| formula | case | functional | remark | nearest-neighbor Si-Se distance (charge state -2) [Å] |
|---|---|---|---|---|
| orthorhombic GeSe | Si_{i} | hybrid DFT (HSE06) | this charge state isn't settled | 2.24 |